DFT results

formula; symmetry; system; method; result; experimental value
Cu1 In1 Mg2 S4; Pmn21; -; r2SCAN+rVV10; "density 3.39 g/cm³; cohesive energy of the solid 3.96 eV per atom"; -
BaSrO2; R-3m; -; r2SCAN+rVV10; "density 5.64 g/cm³; formation energy with respect to competing phases 22 meV per atom; cohesive energy of the solid 5.38 eV per atom"; -
hibonite (CA6); -; -; r²SCAN; "density 3.79 g/cm³; formation energy with respect to competing phases 3 meV per atom; cohesive energy of the solid 6.41 eV per atom"; density = 3.84 g/cm³ (magnetoplumbite type)
Dy3Fe2Si3; Cmcm; -; r²SCAN; "density 7.59 g/cm³; formation energy with respect to competing phases 34 meV per atom; density of states at the Fermi level 0.60 per eV per atom"; -
Er1 Fe17 Nd1; R3m; -; r²SCAN; "density 7.97 g/cm³; formation energy with respect to competing phases 39 meV per atom; density of states at the Fermi level 0.60 per eV per atom"; -
Sr6Mg7H26; C2/m; -; r²SCAN; "density 2.60 g/cm³; formation energy with respect to competing phases 3 meV per atom; cohesive energy of the solid 2.61 eV per atom"; -
laurite (ruthenium disulphide); -; -; r²SCAN; "density 6.14 g/cm³; formation energy with respect to competing phases -413 meV per atom; cohesive energy of the solid 4.77 eV per atom"; density = 6.211 g/cm³ (laurite, calculated from X-ray cell), cohesive energy = 4.87 eV per atom (heats of formation)
HfP2; Pnma; -; r²SCAN; "density 8.11 g/cm³; formation energy with respect to competing phases 6 meV per atom; cohesive energy of the solid 5.39 eV per atom; density of states at the Fermi level 0.11 per eV per atom"; density = 8.165 g/cm³ (X-ray)
Fe2Si3; P-3m1; -; r²SCAN; "density 5.59 g/cm³; formation energy with respect to competing phases 107 meV per atom; cohesive energy of the solid 4.84 eV per atom; density of states at the Fermi level 0.62 per eV per atom"; -
Os1 Sn1 Th2; P4/mmm; -; r2SCAN+rVV10; "density 12.85 g/cm³; cohesive energy of the solid 6.61 eV per atom; density of states at the Fermi level 0.596 per eV per atom"; -
Hf3S4; Cmmm; -; r²SCAN; "density 8.33 g/cm³; formation energy with respect to competing phases 99 meV per atom; cohesive energy of the solid 6.06 eV per atom; density of states at the Fermi level 0.40 per eV per atom"; -
Hf2 In3 Zr3; P63/mcm; no spin; r²SCAN; "density 8.92 g/cm³; cohesive energy of the solid 4.91 eV per atom; density of states at the Fermi level 0.974 per eV per atom"; -